* CuB2SnO6 (P-1), neutral O vacancy (site 2 of 3), 30-atom cell, from the pure elements: HSE06 (remark: doubtful: it includes the strain energy of another functional's geometry) formation enthalpy 6.22 eV
* cubic ScRh3B (scandium rhodium boride) (Pm-3m, #221), neutral Rh_i, 35-atom simulation cell, with respect to the elemental phases: HSE06 (remark: doubtful: it includes the strain energy of another functional's geometry) formation enthalpy 3.49 eV